Computed values

Sc-substituted GaN in the zinc blende structure, with a Sc cation site fraction of 29.2%, fully relaxed Ga34Sc14N48 supercell, one special quasi-random structure by r²SCAN+rVV10 -> cell volume normalized per cation site 24.31 Å^3